Simulation summary

Q: What does DFT-r2SCAN give for Ca2Au2Zn [Immm]?
A: The optical dielectric constant (real part, 633 nm) is -15 and the optical dielectric constant (imaginary part, 633 nm) is 7.6.

Task: estimate the DFT-r2SCAN result for SrIn [Cmcm].
Answer: optical dielectric constant (real part, 633 nm) -5.2 and optical dielectric constant (imaginary part, 633 nm) 16

Task: estimate the DFT-r2SCAN result for Zr2V3Ru [P6_3/mmc].
Answer: optical dielectric constant (real part, 633 nm) -5.3 and optical dielectric constant (imaginary part, 633 nm) 28

Task: estimate the DFT-r2SCAN result for HfZrTa2Si2 [I4mm].
Answer: optical dielectric constant (real part, 633 nm) 1.7 and optical dielectric constant (imaginary part, 633 nm) 22

Task: estimate the DFT-r2SCAN result for Y3Mg3RhCuGa [P-6].
Answer: optical dielectric constant (real part, 633 nm) -4.1 and optical dielectric constant (imaginary part, 633 nm) 21

Q: What does r2SCAN+rVV10 give for Sn3AsTe2 [I4/mmm]?
A: The optical dielectric constant (real part, 633 nm) is -21 and the optical dielectric constant (imaginary part, 633 nm) is 48.

Q: What does r2SCAN+rVV10 give for La3SnN2 [Pmmn]?
A: The optical dielectric constant (real part, 633 nm) is 12 and the optical dielectric constant (imaginary part, 633 nm) is 9.2.

Task: estimate the DFT-r2SCAN result for CaAg2In [Fm-3m].
Answer: optical dielectric constant (real part, 633 nm) -18 and optical dielectric constant (imaginary part, 633 nm) 13

Q: What does DFT-r2SCAN give for Nb2PtGa [P4/mmm]?
A: The optical dielectric constant (real part, 633 nm) is -8.0 and the optical dielectric constant (imaginary part, 633 nm) is 22.

Task: estimate the DFT-r2SCAN result for Pt2TlSn [Pmmn].
Answer: optical dielectric constant (real part, 633 nm) -5.8 and optical dielectric constant (imaginary part, 633 nm) 15

Q: What does DFT-r2SCAN give for Mn6AlGe [P4/mmm]?
A: The optical dielectric constant (real part, 633 nm) is 0.88 and the optical dielectric constant (imaginary part, 633 nm) is 19.

Task: estimate the DFT-r2SCAN result for HfPd2Au4 [C2/m].
Answer: optical dielectric constant (real part, 633 nm) 1.1 and optical dielectric constant (imaginary part, 633 nm) 22